First-principles data

With DFT (r2SCAN), we obtain for Hf3Sn [Pm-3m] an atomic volume of 21.4 A^3/atom.
With DFT (r2SCAN), we obtain for Ca2ZnSb2 [C2/m] (under biaxial strain of +1% in the (010) plane) an atomic volume of 27.8 A^3/atom.
With DFT (r2SCAN), we obtain for Co2NiGe [P4/mmm] an atomic volume of 11.3 A^3/atom.
With DFT (r2SCAN), we obtain for Sn5SSe3Te [R3m] an atomic volume of 28.2 A^3/atom.
Calculations on Ru2Ni3Al3Si2 [Amm2] with hybrid DFT (HSE06) yield an atomic volume of 11.9 A^3/atom.
Calculations on TaMn2AlB4 [Pmmm] with MACE-MPA-0 (machine-learned potential) yield an atomic volume of 9.3 A^3/atom.
Calculations on LiSr2AuO4 [P4/mmm] with DFT (r2SCAN) yield an atomic volume of 14.0 A^3/atom.
With rev-vdW-DF2, we obtain for SeO2Cl2 [Fdd2] an atomic volume of 22.7 A^3/atom.
Calculations on K3Li2Nb5O15 [P4/mbm] (under biaxial strain of +1.5% in the (110) plane) with PET-OMat-S+D3(BJ) (machine-learned potential) yield an atomic volume of 13.4 A^3/atom.
Calculations on MnRu3 [Pmmn] (under biaxial strain of -1.2% in the (001) plane) with DFT (r2SCAN) yield an atomic volume of 12.6 A^3/atom.
With rev-vdW-DF2, we obtain for SnPtS2Te2 [P2/m] an atomic volume of 25.0 A^3/atom.
Calculations on SrMg2Sb2O8 [R-3] (under biaxial strain of +2.25% in the (0001) plane) with hybrid DFT (HSE06) yield an atomic volume of 13.8 A^3/atom.
Calculations on Al4InGaP4As2 [Cm] with MACE-MPA-0 (machine-learned potential) yield an atomic volume of 22.5 A^3/atom.
Calculations on AsPTe3 [C2/m] with BEEF-vdW yield an atomic volume of 28.8 A^3/atom.
With DFT (r2SCAN), we obtain for Fe2PtAl3 [P4/mmm] (-2% [100] uniaxial strain) an atomic volume of 12.3 A^3/atom.
With PET-OMat-S (machine-learned potential), we obtain for Mo3Rh [Pm-3n] an atomic volume of 15.4 A^3/atom.
With BEEF-vdW, we obtain for TaSnSe2 [P63/mmc] an atomic volume of 24.5 A^3/atom.
With r²SCAN+rVV10, we obtain for Ti2Se3 [R-3m] (-1% uniaxial strain along [11-20]) an atomic volume of 20.4 A^3/atom.
Calculations on Au4In4TeSe7 [Pm] with DFT-PBEsol yield an atomic volume of 28.4 A^3/atom.
Calculations on W2Mo2SSe7 [P3m1] (under biaxial strain of +1% in the (0001) plane) with rev-vdW-DF2 yield an atomic volume of 20.5 A^3/atom.
With HSE06+D3, we obtain for C6H8B2Te4 [P-1] an atomic volume of 17.6 A^3/atom.
Calculations on B4AlP3Sb2 [Imm2] with DFT (r2SCAN) yield an atomic volume of 15.7 A^3/atom.
Calculations on SrLaFe2O5 [P4/mmm] with PET-OMat-S (machine-learned potential) yield an atomic volume of 13.6 A^3/atom.
Calculations on GaAl3BAs5 [R3m] (R3m order with 7% unlike pairs) with DFT (r2SCAN) yield an atomic volume of 21.1 A^3/atom.